Calculations on a neutral Ge atom on Si's site in clean P-terminated Si(001)-(2×1) (2.36 nm² cell) with r2SCAN+rVV10 (remark: this method missed its lab check) yield a layer-9-to-layer-2 segregation energy, negative values favour segregation of 0.03 eV, a layer-9-to-layer-3 segregation energy, inter-row position, negative values favour segregation of -0.07 eV, an energy of the atom in the third layer under a dimer row relative to the ninth layer of 0.07 eV, a fourth-layer segregation energy between the dimer rows, referenced to the ninth layer, negative if favourable of -0.06 eV, an energy change on moving the atom from the ninth to the fourth layer, beneath a dimer row of 0.05 eV and a segregation energy from the ninth to the sixth atomic layer, negative if favourable of 0.00 eV.

Calculations on the nearest metal to an H on metal at an O vacancy holding one H (charge -1; with two electrons trapped on metals) in amorphous In-Ga-Zn oxide (In:Ga:Zn = 1:3:6) with LAK ΔSCF on r2SCAN geometries (remark: not checked against measurements; a learned potential made the glass; some sites may ionize in a larger cell; most sites are probably less stable than at charge +1) yield a site-to-site variation (1σ) in the Ga 2p core-level shift across the 6 sites where the atom in question is Ga of 0.28 eV.

Calculations on an isolated slab with 8 metal-atom layers built from bulk P42/nmc ZrO<sub>2</sub> in the (100) orientation (indexed on a 3.6 × 3.6 × 5.2 Å cell, with 1 HF taken up on each face per 37 Å² cell) with LDA on r2SCAN+rVV10 geometries (remark: not checked against measurements; sensitive to the arrangement of H) yield a magnitude of the vacuum potential step across the slab of 0.00 eV.

With LAK on r2SCAN geometries, we obtain for an O atom (neighbours Zn at 1.97 Å (which has 5 O), In at 2.09 Å (5 O), Zn at 2.10 Å (5 O), In at 2.22 Å (5 O); 2.57 Å from the defect) at interstitial H (charge 0; as H on metal; nearest metals Zn at 1.7 Å, In at 2.0 Å, Zn at 2.7 Å, In at 2.8 Å and Zn at 3.2 Å) in amorphous indium gallium zinc oxide with an atomic ratio of In:Ga:Zn = 1:1:4 (remark: a learned potential made the glass; the structure isn't a minimum in HSE06; this form is never the stable one in HSE06) a s-like net spin within the atom's PAW radius of 0.002 electrons and a p-orbital spin population in the atom's PAW sphere of 0.091 electrons.